First-principles data

- NiAgCu₂In₂ (P6̄m2): MS2 (remark: doubtful: it includes the strain energy of another functional's geometry) heat of formation 0.10 eV per atom
- ZrTi₂VSi₄ (Pmm2): revTPSS (remark: doubtful: it includes the strain energy of another functional's geometry) heat of formation -0.56 eV per atom
- Eu₇Co₄InGa₁₂ (P4/m): PBE+U heat of formation -0.33 eV per atom
- Ti₂Pt₃SSe₉ (P3m1): optB88-vdW (remark: doubtful: it includes the strain energy of another functional's geometry) heat of formation -0.65 eV per atom